Calculated properties

[DFT-r2SCAN] orthorhombic FrMgInF6 (#74): b-axis electron effective mass = 0.54 m_e, conduction-band effective mass along a = 0.57 m_e, c-axis electron effective mass = 0.61 m_e
[r²SCAN+rVV10] Li3Ba2US6 (C2/m): conduction-band effective mass along a = 7.0 m_e, b-axis electron effective mass = 9.4 m_e